Computed values

crystal	space group	system	method	remark	result
non-defect Si-O bond near the interface of a-SiO2 covered by a-Al2O3	-	0.4 Å into the amorphous Al2O3 from interface 1, total charge 0, reaction: among the atoms of Si-O + a free H atom, a step that breaks Al-O, Al-O and Al-O and forms Al-O and O-H	HISS	one path at one site in one model; not checked against measurements	reaction energy (final less initial state) 1.10 eV
amorphous Ga-Zn oxide (Ga:Zn = 1:5)	-	Ga atom (bonded to 4 O; 3.18 Å from the defect) at an O vacancy holding one H (charge +1; as H on metal; the missing O was bonded to 1 Ga and 3 Zn; nearest metals Ga at 1.8 Å, Zn at 2.1 Å, Zn at 2.6 Å, Zn at 2.8 Å and Ga at 3.2 Å)	LAK on r2SCAN geometries	such values missed their lab check; a learned potential made the glass	quadrupole coupling C_Q of ⁷¹Ga 19.0 MHz
hydroxylated α-phase Al2O3(0001) at 15.3 bridging OH per nm²	-	reaction O-H* + O-Zr(NEtMe)3* → (O)2Zr(NEtMe)2* + HNEtMe (later ligand exchange; following O-H* + Zr(NEtMe)4 → O-Zr(NEtMe)3* + HNEtMe; the grafted Zr is bonded to one O and two OH of the surface), computational cell spanning 1.37 nm^2	r2SCAN+rVV10	so low a frequency is only rough	lower bound on the transition state's imaginary frequency 198 cm-1
Ge(001)-(2×1), bare except at the reaction site	-	reaction Cl* + H* → HCl(g) (recombinative desorption) at facing atoms of two dimer rows (Ge-Cl and Ge-H), 2.56 nm² simulation cell	rev-vdW-DF2//r2SCAN+rVV10	r2SCAN+rVV10 missed its lab check on barriers	activation barrier 1.11 eV; reverse barrier (from the adsorbed products) 0.12 eV; overall barrier (largest rise from any state to a later one, desorption included) 1.33 eV
H loss from Si2H6* to form SiH3SiH2* and H* on the Si-terminated (111) facet of C54-type TiSi2 already bearing 15.4 F adatoms per nm²	-	periodic surface cell of 1.36 square nanometres	RPBE//rev-vdW-DF2	the layer has a lower arrangement that the search missed; the surface itself rearranges; counts from the reactant's rearranged layer; the top may be too high, as its layer is in a higher form than the reactant's; may include a further rebuilding of the surface; it binds differently on the clean surface	energy of the transition state less that on the clean surface, both relative to the gas 2.22 eV
bare rutile TiO2(110)	-	ordered monolayer of the carboxylic acid C13H23F3O2 (R-COOH → RCOO* + H*, R = 12,12,12-trifluorododecyl, H* on a surface anion), 3.49 molecules per nm², 2 per cell	optB88-vdW on rev-vdW-DF2 geometries	not checked against measurements; sensitive to the slab's thickness	reaction energy per molecule (from the uncoated surface and the gas, negative if favourable) -3.07 eV
splitting of RhH(CO)4* into RhH(CO)3* and CO* on the (111) face of rhodium with preadsorbed hydrogen at 9.9 × 10¹⁴ cm⁻²	-	periodic surface cell of 1.01 square nanometres	harmonic transition-state theory on optB88-vdW//rev-vdW-DF2	the same calculation in rev-vdW-DF2 missed its lab check on clean surfaces' barriers; may be too fast, as any rise to the separated fragments isn't counted	log10 of the reaction probability per collision from the gas (300 °C, if the layer doesn't block it) 0.0
molybdenum nitride (Mo2N)	I4_1/amd, tetragonal	Cr hopping between interstitial positions	RPBE on r2SCAN geometries	not checked against measurements; the host's order may not be its lowest; the perfect host can distort, which makes this less sure	migration barrier (along [001]) 0.20 eV; migration barrier (in all three dimensions) 0.32 eV; solution energy at the highest saddle (against bulk Cr) 4.55 eV